{"compound": "α-cristobalite SiO2 (101) with silanol number αOH = 4.9 nm⁻² (single silanols)", "system": "surface O atom (bonded to H and Si, and to Si of the adsorbate; donating an H bond to O; level with the adsorbate-free surface's top heavy atom) beside intact adsorbed SiF2, surface coverage 0.61 nm⁻²", "method": "HSE06 ΔSCF on r2SCAN+rVV10 geometries", "remark": "its lab check passed, but had no case like this; at best metastable, as a reacted form is lower", "oxygen 1s ionisation energy referred to the adsorbate-free surface's vacuum level after calibration against a single measured line [eV]": 539.52, "ΔEB(O 1s) relative to the substrate line [eV]": 1.56}
{"compound": "hydroxyl-covered monoclinic HfO2(-111) with OH densities of 2.3 nm⁻² (terminal) and 2.3 nm⁻² (bridging)", "system": "surface O atom (bonded to H and 2 Hf; 0.3 Å below the adsorbate-free surface's top heavy atom) beside intact adsorbed aniline, surface coverage 0.76 nm⁻²", "method": "PBEsol ΔSCF on r2SCAN+rVV10 geometries", "remark": "its lab check passed, but had no case like this", "oxygen 1s ionisation energy referred to the adsorbate-free surface's vacuum level after calibration against a single measured line [eV]": 536.40, "ΔEB(O 1s) relative to the substrate line [eV]": 1.05}